| Compound | Case | Method | Remark | Activation barrier [eV] |
|---|---|---|---|---|
| amorphous SiO2 with 4.1 OH/nm² | reaction O-H* + O-AlBr2* → (O)2AlBr* + HBr (later ligand exchange; following O-H* + AlBr3 → O-AlBr2* + HBr; the grafted Al is bonded to one O and one OH of the surface), in-plane supercell area 1.45 nm² | rev-vdW-DF2//r²SCAN+rVV10 | r2SCAN+rVV10 missed its lab check on barriers; one patch of a glass that a learned potential made | 1.26 |